First-principles data

r2SCAN+rVV10 predicts that a free-standing (201) film of 8 cation layers cut from antipolar orthorhombic (Pbca) ZrO2 (indexed on a 10.1 × 5.3 × 5.1 Å cell, with 6 H2O taken up on each face per 75 Å² cell) (remark: not checked against measurements) has a mean Bader charge of surface H2O species with no bonded cation neighbors of 0.00 e, a ⟨d_M–H2O⟩ for 1-coordinate surface H2O of 2.31 Å and a mean net Bader charge of H2O attached to 1 cation at the surface of 0.01 e.